Computed values

Formula; Symmetry; System; Method; Average DOS within approximately ±0.4 eV of the Fermi level [states/eV per atom]
HfNb2VC4; I4/mmm; neutral Hf vacancy, 32-atom cell; DFT (PBEsol); 0.354